DFT results

Compound, Case, Method, Remark, Migration barrier of the pair of substitutional Cu and a vacancy on Ru sites (along [2-1-10]) [eV], Migration barrier of the pair of substitutional Cu and a vacancy on Ru sites (along [01-10]) [eV]
Cu diffusion along the coincidence interface of Ru(0001) with N-terminated WC-type TaN(0001), "matched at 16:13 surface cells, rotated by 13.9°, TaN strained by 2.2% and 2.2%", PBEsol, the same calculation in r2SCAN missed its lab check; an idealized interface; not relaxed in its magnetic state, 2.22, 2.22